Calculated properties

With r2SCAN+rVV10, we obtain for the band of the antisymmetric deformation of SiH3 bonded to Ge (2 modes per cell) at the reacting site after the step SiH4(g) → SiH3* + H* (at the two atoms of one dimer (bare Ge and bare Ge)) on otherwise hydrogen-saturated 2×1 silicon (001) surface (2.4 nm² cell) (remark: the product may have lower forms) an intensity-weighted centroid of the harmonic frequencies of 938 cm⁻¹ and a harmonic frequency with H replaced by D of 672 cm⁻¹. With r2SCAN+rVV10, we obtain for the band of the antisymmetric C-H stretch of CH3 bonded to N (the lower in wavenumber of 2 such; 2 modes per cell) at the reacting site after the step O-H* + SiMe2(NMe2)2 → O-SiMe(NMe2)2* + CH4 on α-cristobalite SiO2(101) slab bearing 4.9 single silanols (≡Si-OH) per square nanometer of surface (1.6 nm² cell) (remark: such values missed their lab check in r2SCAN+rVV10; the product may have lower forms) an intensity-weighted centroid of the harmonic frequencies of 2997 cm⁻¹, an anharmonic wavenumber ν̃_anh (Morse approximation) of 2870 cm⁻¹ and a harmonic frequency with H replaced by D of 2219 cm⁻¹.